Within DFT (PBEsol), Pb2SnTiO6 (space group P4/mmm) is found to have a hole eff. mass (directional harmonic avg.) of 0.468 m0.

ordered LiTa0.5Nb0.5O3 (space group R-3) was studied in DFT (r2SCAN) (remark: doubtful), where its hole eff. mass (directional harmonic avg.) equals 1.832 m0.

Within DFT (PBEsol), a 2D sheet of Hf3S5Se (-0.75% biaxial strain in its plane) is found to have a hole eff. mass (directional harmonic avg.) of 0.226 m0, an E_strain of 1.435 meV per atom and a mean normal membrane stress (tension positive) of -0.753 N/m.

strontium hafnium selenide (space group P4mm) was studied in DFT (PBEsol) (remark: doubtful: the gap is so narrow that the bands may be inverted), where its hole eff. mass (directional harmonic avg.) equals 0.610 m0.